Hg2SnSiAs4 in I-4, #82, +2% (001) biaxial strain, out-of-plane dimension fixed by r²SCAN → mean distance to the nearest neighbour 2.509 Å, shortest distance from Sn to its first shell of neighbours 2.661 Å, longest distance from Sn to its first shell of neighbours 2.661 Å
WTi3N4 in Cmm2, #35, using the WMo3N4 cell parameters by GGA-PBEsol → mean distance to the nearest neighbour 2.138 Å, mean distance from the Ti site to its 6 nearest neighbours 2.174 Å
CuGe2P3 in Imm2, #44, using the CuSi2P3 cell parameters by r²SCAN → mean distance to the nearest neighbour 2.216 Å, mean distance from the Ge site to its 4 nearest neighbours 2.295 Å
Ba3SSe2 in C2/c, #15, using the Pb3SSe2 cell parameters by GGA-PBEsol → mean distance to the nearest neighbour 2.991 Å, mean distance from the Ba site to its 6 nearest neighbours 3.020 Å
Ta3Cr2 in I4/mmm, #139, using the Ta3Mo2 cell parameters by r²SCAN → mean distance to the nearest neighbour 2.738 Å, mean distance from the Cr site to its 8 nearest neighbours 2.757 Å
RuSe2 (ruthenium diselenide) in C2/m, #12, shear strain of +1.2% between the [001] and [010] directions by r2SCAN+D3(BJ) → mean distance to the nearest neighbour 2.403 Å, shortest distance from Se to its first shell of neighbours 2.359 Å, longest distance from Se to its first shell of neighbours 2.566 Å
ZrTiSe4 in P2/m, #10, under uniaxial strain of -3% in the [010] direction, other dimensions fixed by rVV10 → mean distance to the nearest neighbour 2.614 Å, shortest distance from Se to its first shell of neighbours 2.589 Å, longest distance from Se to its first shell of neighbours 2.702 Å
LaAgCdSb2 in P3m1, #156, shear strain of +1.5% between the [11-20] and [1-100] directions by HSE → mean distance to the nearest neighbour 2.924 Å, shortest distance from La to its first shell of neighbours 3.210 Å, longest distance from La to its first shell of neighbours 4.018 Å
InAlPSb in R3m, #160, under uniaxial strain of +2.4% in the [1-100] direction, other dimensions fixed by r²SCAN → mean distance to the nearest neighbour 2.553 Å, shortest distance from Sb to its first shell of neighbours 2.651 Å, longest distance from Sb to its first shell of neighbours 2.832 Å
Cd3Zn3S5Se in P3m1, #156, using the Mg3Zn3S5Se cell parameters by r²SCAN → mean distance to the nearest neighbour 2.363 Å, mean distance from the Cd site to its 4 nearest neighbours 2.477 Å
Hf3NbCN3 in Immm, #71, using the Hf3ZrCN3 cell parameters by r²SCAN → mean distance to the nearest neighbour 2.256 Å, mean distance from the Nb site to its 6 nearest neighbours 2.304 Å
CoNiAg in Imm2, #44, using the CoNiCu cell parameters by r²SCAN → mean distance to the nearest neighbour 2.423 Å, mean distance from the Ag site to its 12 nearest neighbours 2.497 Å
In2S3 in R-3c, +1.5% shear strain between [0001] and [1-100] by HSE → mean distance to the nearest neighbour 2.557 Å, shortest distance from S to its first shell of neighbours 2.555 Å, longest distance from S to its first shell of neighbours 2.724 Å
VTaNbC3 in P-3m1, #164, using the TiTaNbC3 cell parameters by r²SCAN → mean distance to the nearest neighbour 2.196 Å, mean distance from the V site to its 6 nearest neighbours 2.167 Å
NiCuSn4 in P4/mmm, #123, shear strain of +1.2% between the [110] and [001] directions by r²SCAN → mean distance to the nearest neighbour 2.718 Å, shortest distance from Cu to its first shell of neighbours 2.753 Å, longest distance from Cu to its first shell of neighbours 2.770 Å
Ba2Nb2O7 in C2/m, #12, under uniaxial strain of +3% in the [010] direction, other dimensions fixed by r²SCAN → mean distance to the nearest neighbour 2.001 Å, shortest distance from O to its first shell of neighbours 1.833 Å, longest distance from O to its first shell of neighbours 1.933 Å
PtRh2 in P-3m1, #164, using the PtPd2 cell parameters by r²SCAN → mean distance to the nearest neighbour 2.711 Å, mean distance from the Rh site to its 12 nearest neighbours 2.757 Å
Zr2Nb2VN5 in P3m1, #156, using the Ta2Nb2VN5 cell parameters by r²SCAN → mean distance to the nearest neighbour 2.169 Å, mean distance from the Zr site to its 6 nearest neighbours 2.265 Å
Bi4SOSe2Cl4 in Cm, +4.5% uniaxial strain along [001], other dimensions held by r2SCAN+D3(BJ) → mean distance to the nearest neighbour 2.595 Å, shortest distance from Bi to its first shell of neighbours 2.172 Å, longest distance from Bi to its first shell of neighbours 3.226 Å
Zn2SnGeP4 in I-4, #82, using the Cd2SnGeP4 cell parameters by r²SCAN → mean distance to the nearest neighbour 2.462 Å, mean distance from the Zn site to its 4 nearest neighbours 2.490 Å
K2CdZrO4 in I-4, #82, using the K2CdTiO4 cell parameters by r²SCAN → mean distance to the nearest neighbour 2.152 Å, mean distance from the Zr site to its 4 nearest neighbours 1.963 Å
NbWO5 in Amm2, on the lattice of RuWO5 by r²SCAN → mean distance to the nearest neighbour 1.895 Å, mean distance from the Nb site to its 6 nearest neighbours 1.985 Å
Ba2SrLa3Ca6 in I4mm, #107, +3% (110) biaxial strain, out-of-plane dimension fixed by r²SCAN → mean distance to the nearest neighbour 3.905 Å, shortest distance from Ca to its first shell of neighbours 3.748 Å, longest distance from Ca to its first shell of neighbours 4.681 Å
Sr5Al in R32, #155, using the Sr5Mg cell parameters by r²SCAN → mean distance to the nearest neighbour 4.057 Å, mean distance from the Al site to its 12 nearest neighbours 4.111 Å
BeCd2O3 in Imm2, #44, using the BeMg2O3 cell parameters by r²SCAN → mean distance to the nearest neighbour 1.710 Å, mean distance from the Cd site to its 4 nearest neighbours 2.050 Å
RbSrSbCl6 in P312, #149, using the RbCaSbCl6 cell parameters by HSE → mean distance to the nearest neighbour 2.747 Å, mean distance from the Sr site to its 6 nearest neighbours 2.860 Å
isokite (CaMgPO4F), shear strain of +3.38% between the [100] and [010] directions by r²SCAN → mean distance to the nearest neighbour 1.713 Å, shortest distance from Mg to its first shell of neighbours 1.880 Å, longest distance from Mg to its first shell of neighbours 2.131 Å
Cu5Sn2 in P4/mmm, on the lattice of Pt5Sn2 by r²SCAN → mean distance to the nearest neighbour 2.752 Å, mean distance from the Cu site to its first shell of neighbours 2.790 Å
Nb6C2ON3 in Cm, #8, +2.4% (001) biaxial strain, out-of-plane dimension fixed by r²SCAN → mean distance to the nearest neighbour 2.109 Å, shortest distance from C to its first shell of neighbours 2.089 Å, longest distance from C to its first shell of neighbours 2.246 Å
KLaSn2O6 in C2/m, on the lattice of KLaTi2O6 by r²SCAN → mean distance to the nearest neighbour 2.029 Å, mean distance from the Sn site to its 5 nearest neighbours 1.994 Å
MgO (magnesium monoxide) in Fm-3m, #225, under uniaxial strain of +1.6% in the [110] direction, other dimensions fixed by r²SCAN → mean distance to the nearest neighbour 2.102 Å, shortest distance from O to its first shell of neighbours 2.102 Å, longest distance from O to its first shell of neighbours 2.119 Å
InS in R-3m, +4.5% shear strain between [11-20] and [0001] by HSE06+D3 → mean distance to the nearest neighbour 2.516 Å, shortest distance from S to its first shell of neighbours 2.516 Å, longest distance from S to its first shell of neighbours 2.518 Å